optB86b-vdW gives an antiparallel SnS₂ bilayer undergoing an interlayer translation from the AbC AcB to the AbC BaC registry (under a vertical pressure of 1 GPa, sites lettered from the bottom, anions in capitals) (remark: not checked against measurements; this method probably binds layers somewhat too strongly) an activation energy for interlayer sliding of 28.92 meV per unit cell and an activation energy per unit area for layer sliding of 2.480 meV Å⁻².